Calculated properties

r2SCANh predicts that orthorhombic O4SnTi (#29) (m/n superlattice, m = 2, n = 2) has a median energy of the optical transitions of 8.082 eV. DFT-PBEsol predicts that Mn6O (P-31m) has a volume of 9.8 Å³/atom.